DFT results

compound  symmetry  method  shear elastic modulus [GPa]  elastic modulus (E) [GPa]  Poisson's ratio  density [g/cc]  incompressibility K [GPa]  universal anisotropy index A^U
C2CaIrRu  I-4m2  r2SCAN meta-GGA  47.3  127  0.34  8.33  115  12